DFT results

r2SCAN+rVV10 predicts that the reaction [C4H7O2]* + Mo(CO)6 → [C4H7O2]Mo(CO)5* + CO at a full inhibitor layer of butanoic acid (bound by nPrCOOH + OH* → C4H7O2* + H2O; 3.4 per nm²) on amorphous SiO2 with 4.1 OH per nm² (1.45 nm² cell) (remark: an unconfirmed saddle; one patch of a glass that a learned potential made; the slab has a lower form) has a reacting Mo-O distance at the transition state of 2.63 Å and a reacting Mo-C distance at the transition state of 2.82 Å.

r2SCAN+rVV10 predicts that the reaction [C2H3O2]* + Mo(cht)(CO)3 → [C2H3O2]Mo(cht)(CO)2* + CO (Mo(cht)(CO)3 = tricarbonyl(cycloheptatriene)molybdenum) at a full inhibitor layer of acetic acid (bound by AcOH + OH* → C2H3O2* + H2O; 5.4 per nm²) on amorphous Al2O3 film surface with an areal OH density of 7.2/nm² (lateral cell area: 1.11 nm²) (remark: an unconfirmed saddle; one patch of a glass that a learned potential made; the reference layer relaxed to a lower form; the slab has a lower form) has a reacting Mo-O distance at the transition state of 2.34 Å and a reacting Mo-C distance at the transition state of 2.56 Å.